{"compound": "lanthanum aluminum oxide (La6Al2O)", "space_group": "Fm-3m", "system": "neutral Al antisite on the La site (Al_La), relative to the pure elements, supercell of 36 atoms", "method": "DFT-PBEsol", "remark": "doubtful", "formation energy E_f [eV]": 0.38}
{"compound": "CoGeO3", "space_group": "C2/c", "system": "neutral Ge-on-Co antisite (site 2 of 2), 40-atom cell, from the pure elements", "method": "DFT-HSE06", "formation energy E_f [eV]": 2.27}